Calculated properties

r2SCAN run on Ti₂MoRu in P4/mmm, No. 123, neutral Mo-on-Ti antisite, 32 atoms per supercell finished: average outward movement of the atoms coordinating the defect site = 0.000 angstrom, max. displacement of host atoms = 0.027 angstrom
vdW-DF3-opt2 run on HfTaTeSSe₂ in C2/m, No. 12 (remark: doubtful: it includes the strain energy of another functional's geometry) finished: ΔH_mix relative to HfTaS₂Se₂ (P2/m) and HfTaTe₂Se₂ (P2/m) = 10.55 meV per atom
PBEsol run on cubic indium monoarsenide in F4̄3m, No. 216, Ru on the In site, 1 out of 16 finished: ΔE_sub = 2.00 eV
SG4 run on BaPd2Ag4 in I4/mmm, (100) surface, 10.5 Å film finished: work function φ = 3.43 eV
PBEsol run on NiSe₂O₅ (nickel(II) diselenite) in C2/c, No. 15, Fe on the Ni site, 1 out of 4 (remark: doubtful: the moment doesn't fit the electron count, so bands are partly filled on this k-mesh) finished: total magnetic moment per cell = 2.219 μ_B, largest atomic spin magnetic moment = 3.519 μ_B
PBEsol run on TiCoGe in Pnma, No. 62 finished: atomic volume = 13.4 Å³ per atom
SevenNet-l3i5 (machine-learned potential) run on YSc3Pd8Cu4 in Immm finished: bulk modulus B = 125 GPa
r2SCAN run on Mg₂RhAl₄Ge₂ in C2/m, No. 12, Zn on the Al site, 1 out of 16 finished: DOS within ~0.4 eV of EF = 0.167 states/eV per atom
MACE-MPA-0 (machine-learned potential) run on Ga₆Te₃S₂ in C2/m, No. 12 finished: atomic volume = 23.5 Å³ per atom
HSEsol run on Fe₅Co₆Al(001) in Immm, No. 71, 17.9 Å slab finished: work function φ = 4.98 eV
r2SCAN run on Ca2AuN in Cmcm, (110) surface, 3.4 Å film finished: theoretical minimum direct energy gap = 0.847 eV
r2SCAN+rVV10 run on B20 PtAl in P2₁3, No. 198 finished: DOS within ~0.4 eV of EF = 0.217 states/eV per atom